Task: estimate the PBEsol result for a 2D form of Al3Se2S.
Answer: ionization potential 5.95 eV

Task: estimate the HSE06@PBE result for a 2D form of GaTe.
Answer: ionization potential 5.64 eV

Q: What does r2SCAN+SOC give for a 2D form of Sn2AsPCl2 (remark: doubtful)?
A: The ionization potential is 5.99 eV.

Task: estimate the r2SCAN result for a 2D form of ordered VS1.5Se0.5 (at the lattice parameters of Mo2S3Se) (remark: doubtful).
Answer: ionization potential 5.94 eV

Q: What does HSE06 give for a 2D form of CdF2 (in-plane ε_xx = ε_yy = +2%)?
A: The ionization potential is 10.15 eV.

Task: estimate the r2SCAN result for a 2D form of ordered WSe1.5Te0.5 (uniaxial ΔL/L_0 = +2.25% along the in-plane direction orthogonal to a shortest lattice vector) (remark: doubtful).
Answer: ionization potential 5.42 eV

Q: What does HSE06 give for a 2D form of HfSSe (remark: doubtful)?
A: The ionization potential is 6.19 eV.

Q: What does PBEsol give for a 2D form of PbI2 (in-plane ε_xx = ε_yy = +2%)?
A: The ionization potential is 6.42 eV.

Task: estimate the r2SCAN result for a 2D form of ZrSnS2Se2.
Answer: ionization potential 6.55 eV

Task: estimate the SCAN result for a 2D form of Sb2S3 (-1.6% uniaxial strain along the shortest lattice vector).
Answer: ionization potential 6.01 eV

Task: estimate the BLYP result for a 2D form of BiAs5Se2Te7 (at the lattice parameters of BiSb5Se2Te7).
Answer: ionization potential 4.99 eV

Task: estimate the WC result for a 2D form of ordered In0.5Ga0.5S0.5Se0.5 (remark: doubtful).
Answer: ionization potential 6.39 eV

Task: estimate the PBE0@PBE result for a sheet of BiSbSe3 (remark: doubtful).
Answer: ionization potential 6.34 eV

Q: What does PBEsol give for a 2D form of CdPbO2 (in-plane ε_xx = ε_yy = +1%) (remark: doubtful)?
A: The ionization potential is 3.96 eV.

Task: estimate the PBE result for a sheet of HfZrN2I2 (remark: doubtful).
Answer: ionization potential 4.76 eV

Q: What does PBEsol give for a sheet of SnBiSbTe4 (-1% biaxial strain in its plane)?
A: The ionization potential is 4.84 eV.

Q: What does optB86b-vdW give for a 2D form of In3SbTe6 (remark: doubtful)?
A: The ionization potential is 5.34 eV.

Task: estimate the PBEsol result for a sheet of WMoS4 (+1% biaxial strain in its plane).
Answer: ionization potential 5.82 eV

Task: estimate the PBE result for a sheet of Zr2SSe3.
Answer: ionization potential 5.73 eV

Q: What does PBE give for a 2D form of AsSbSTe2 (remark: doubtful)?
A: The ionization potential is 4.67 eV.

Q: What does PBE0@PBE give for a 2D form of GeBiSbTe4 (in-plane ε_xx = ε_yy = +2%) (remark: doubtful)?
A: The ionization potential is 5.28 eV.

Task: estimate the PBEsol result for a 2D form of Sn2PtS4Se2.
Answer: ionization potential 6.19 eV

Task: estimate the WC result for a 2D form of BiSbTe3.
Answer: ionization potential 5.23 eV

Q: What does HSE06@PBE give for a 2D form of GeSb2SeTe3 (remark: doubtful)?
A: The ionization potential is 4.58 eV.